Simulation summary

[r2SCAN] Pt₂Ir₃La₈ in P1̄, No. 2: total DOS at the Fermi energy calculated with SOC = 0.74 per eV per atom, cohesive energy with SOC = 5.43 eV per atom
[r2SCAN+U] CoRa₂B₆O₁₂ in R3̄, No. 148: Nv at 300 K = 4.6e+20 cm^-3, VB1–VB2 splitting in the spin channel of the VBM = 0.03 eV, ΔE to VB top of opposite spin = 0.37 eV
[r2SCAN] ordered Hf₀.₅Ti₀.₅Al in P4/mmm, No. 123: width of the hyperbolic region = 0.00 eV, interband ε2 averaged over 800–2500 nm = 27
[r2SCAN] GaRu₃Y₃ in Cmcm, No. 63: ε″ (interband, 0.5 eV) = 46, ε″ (interband, 0.75 eV) = 41, ε″ (interband, 1 eV) = 38, ε″ (interband, 1.25 eV) = 39, ε″ (interband, 1.5 eV) = 29, ε″ (interband, 2 eV) = 23